At the HSE03 level, cubic Ni7SiAl8 [Fd-3m, cubic] (far pair) shows an electronic DOS in a window of about ±0.4 eV centered on the Fermi energy of 0.250 states/eV per atom.

At the DFT-r2SCAN level, tetragonal Ca2SrFeO6 [I4/m, tetragonal] shows a calculated band gap of 0.00 eV.

At the r2SCAN+SOC level, the cubic TiTaWAl (110) surface [F-43m, cubic] (9.0 Å film) shows a work function Φ of 4.66 eV.

According to DFT-HSE06, the tetragonal Nb4MoGe3 (101) surface [I4/mcm, tetragonal] (4.5 Å film) has a calculated band gap of 0.00 eV.

At the DFT-r2SCAN level, Ga substituting for As in Hf4IrAs [P4/mcc] (1 in 4) shows an electronic DOS in a window of about ±0.4 eV centered on the Fermi energy of 0.859 states/eV per atom.

At the rev-vdW-DF2 level, monoclinic ordered Hf0.5Zr0.5S1.5Te0.5 [Pm, monoclinic] shows an electronic DOS in a window of about ±0.4 eV centered on the Fermi energy of 0.219 states/eV per atom.

At the r2SCAN+D3(BJ) level, a bromine substitutional on tellurium (BrTe) (site 3 of 3) in trigonal TiPt2Se3Te3 [P3m1, trigonal] (1 in 12) shows an energy of substitution of 0.13 eV.

According to DFT-r2SCAN, a (100) film of ScHfIr2 (about 9 Å thick ({110} on the underlying cubic axes), with Cu for the outermost Ir) (remark: doubtful) has an electronic DOS in a window of about ±0.2 eV centered on the Fermi energy of 0.799 states/eV per atom.

According to DFT-PBEsol, trigonal Ni2Zn2Ge [P-3m1, trigonal] has an elastic modulus C33 of 247.8 GPa, an elastic modulus C44 of 56.33 GPa, a Poisson's ratio from the Hill-averaged bulk and shear moduli of 0.309, a longitudinal sound velocity v_l (polycrystalline) of 5.286 km s⁻¹, a v_t (polycrystal) of 2.780 km s⁻¹ and a θ_D^el of 390.4 K.

According to DFT-r2SCAN, a neutral Zr vacancy in Zr2VCo3 [R-3m] (24-atom cell) has an electronic DOS in a window of about ±0.4 eV centered on the Fermi energy of 0.845 states/eV per atom.

At the BEEF-vdW level, Cd substituting for Al in Sr2CaPt7Al2 [R-3m] (12.5% Cd) shows an electronic DOS in a window of about ±0.4 eV centered on the Fermi energy of 0.419 states/eV per atom.

At the DFT-r2SCAN level, monoclinic ordered PtGe0.5Si0.5 [P21/m, monoclinic] shows a cell length a of 5.691 Å, a b-axis length of 3.647 Å and a lattice constant c of 6.083 Å.

At the DFT-r2SCAN level, Cl substituting for O (site 3 of 3) in Sr2InSbO6 [P21/c] (1 in 24) shows a cell length a of 5.833 Å, a b-axis length of 5.893 Å, a lattice constant c of 10.01 Å, an average distance from the impurity site to the 2 nearest atoms of 2.459 Å and a ΔV/V (per-atom volumes) of 4.399 %.

According to DFT (LDA), Bi substituting for Se in TaPtSe2Te2 [P-3m1] (1 in 8) has an electronic DOS in a window of about ±0.4 eV centered on the Fermi energy of 0.441 states/eV per atom.

At the vdW-DF2 level, HfTi3Zn8 [P3m1] shows an electronic DOS in a window of about ±0.4 eV centered on the Fermi energy of 0.756 states/eV per atom, a near-E_F spin polarization of -12.54 % and a highest spin moment of any atom of 0.921 μ_B.

According to BLYP+U, a ruthenium substitutional on bismuth (RuBi) in hexagonal Bi2Si3O9 [P63/m, hexagonal] (1 in 4) has a M_tot per cell of 0.999 μ_B and a highest spin moment of any atom of 0.779 μ_B.

At the rVV10 level, a neutral O interstitial in WMo2VS8 [P-6m2] (36-atom cell) shows an electronic DOS in a window of about ±0.4 eV centered on the Fermi energy of 0.161 states/eV per atom, a near-E_F spin polarization of -29.52 %, a M_tot per cell of 2.498 μ_B and a highest spin moment of any atom of 0.760 μ_B.

At the r2SCAN+SOC level, the (11-20) surface of Pt3Cu [R-3m] (8.2 Å film) shows a calculated band gap of 0.00 eV.

According to HSE06+D3, trigonal ZrW2O8 [P-3m1, trigonal] has a ρ of 5.262 g/cc, a ⟨d_NN⟩ of 1.792 Å, a cell length a of 5.882 Å, a lattice constant c of 6.182 Å and an average distance d_avg from W to the 4 nearest atoms of 1.775 Å. Experimentally, ZrW2O8 (cubic, P213) has a density of 5210 kg/m³.

According to DFT-HSE06, trigonal La3Al3Ga2SnO14 [P321, trigonal] has a volume of 12.9 Å³/atom.

According to SOGGA, monoclinic CaY2ZrAs4 [P2/m, monoclinic] has an electronic DOS in a window of about ±0.4 eV centered on the Fermi energy of 0.189 states/eV per atom.

According to rev-vdW-DF2, the neutral titanium vacancy (VTi) in tetragonal TiRu4Al3 [I4/mmm, tetragonal] (32-atom cell) has an electronic DOS in a window of about ±0.4 eV centered on the Fermi energy of 0.854 states/eV per atom.

At the N12-SX level, a sheet of orthorhombic TaPtSe5 [Cmcm, orthorhombic] (2 layers) shows a calculated band gap of 0.00 eV.

At the SevenNet-l3i5 (machine-learned potential) level, the monoclinic Tl2CO3 (001) surface [C2/m, monoclinic] (6.4 Å film) shows a surface formation energy of 0.08 J/m².